First-principles data

Compound  Space group  System  Theory  Work function [eV]
Ca₂Pt₂Ge  C2/c  (111̄) surface plane  r²SCAN  3.06